Simulation summary

| Compound | Space group | System | measured | Method | Remark | Result |
|---|---|---|---|---|---|---|
| Pb2CGe | R3m | (11-20) surface, 4.0 Å film | - | DFT (PBEsol) | - | surface energy per unit area 0.5 J m-2 |
| NaLiTa2O6 | R32 | - | - | DFT (r2SCAN) | - | mass density 7.183 g/cm³; mean nearest-neighbour (NN) spacing 2.020 Å; mean Li–neighbor distance (3 nearest neighbors) 2.096 Å; mean Na–neighbor distance (3 nearest neighbors) 2.252 Å |
| cubic CsKSnCl₆ | F-43m | - | - | DFT (PBEsol) | - | computed electronic band gap 2.5 eV |
| rhombohedral HfZr₂Se₆ | R-3 | ultrathin sheet, 2 layers thick | - | PBE+D3(BJ) | - | computed E_g (direct) 1.147 eV |
| HfZrSi4 | Pmma | - | - | DFT (PBE) | - | unit-cell edge length a 3.674 Å; b-axis lattice constant 3.696 Å; unit-cell parameter c 14.70 Å; mass density 6.357 g/cm³; mean nearest-neighbour (NN) spacing 2.580 Å; min. internuclear distance 2.415 Å |
| Al5P2As3 | I-4m2 | (100) surface, 7.9 Å film | - | DFT-LDA | - | electron affinity χ 4.6 eV |
| 10H-PbI₂ | P3m1 | - | PbI2 (P-3m1): formation enthalpy -175.48 kJ/mol (298 K) | PET-OMat-S+D3(BJ) (machine-learned potential) | - | ΔE_f -0.9 eV per atom |
| RhAsI | P3m1 | Se substituting for As, 1 in 9 | - | SevenNet-l3i5 (machine-learned potential) | doubtful: it includes the strain energy of another functional's geometry | energy of substitution -0.5 eV |